DFT results

bare Ni(111), ordered monolayer of the thiol C12H10S (R-SH → RS* + ½ H2, R = biphenyl-4-yl), 3.21 molecules per nm², 1 per cell | rev-vdW-DF2 | average number of bonds formed with the substrate: 3 per molecule | average length of the bonds between the molecule's sulfur and surface nickel: 2.25 Å
adsorbate-free Ta(110) surface, ordered monolayer of the phosphonic acid C7H9O3P (R-PO(OH)2 → RPO3H* + ½ H2, R = benzyl), Γ = 3.72 molecules nm⁻², 2/cell | rev-vdW-DF2 | average number of bonds formed with the substrate: 3 per molecule | average length of the bonds between the molecule's oxygen and surface tantalum: 2.25 Å
bare W(110), ordered monolayer of the carboxylic acid C7H6O2 (R-COOH → RCOO* + ½ H2, R = phenyl), 4.04 molecules per nm², 2 per cell | rev-vdW-DF2 (remark: a carboxylate has bent over, and binds through its carbon too; a ring has leant over, and binds through its carbons) | average number of bonds formed with the substrate: 5.5 per molecule | average length of the bonds between the molecule's carbon and surface tungsten: 2.45 Å
clean rutile SnO2(110), ordered monolayer of the phosphonic acid C12H11O3P (R-PO(OH)2 → RPO3H* + H*, R = biphenyl-4-yl, H* on a surface anion), Γ = 2.33 molecules nm⁻², 1/cell | rev-vdW-DF2 (remark: sensitive to the slab's thickness; protons moved, so the layer isn't quite the equation's product) | average number of bonds formed with the substrate: 2 per molecule | average length of the bonds between the molecule's oxygen and surface tin: 2.05 Å
bare Au(111), ordered monolayer of the carboxylic acid C7HF5O2 (R-COOH → RCOO* + ½ H2, R = pentafluorophenyl), 3.92 molecules per nm², 2 per cell | rev-vdW-DF2 (remark: without the herringbone reconstruction) | average number of bonds formed with the substrate: 2 per molecule | average length of the bonds between the molecule's oxygen and surface gold: 2.24 Å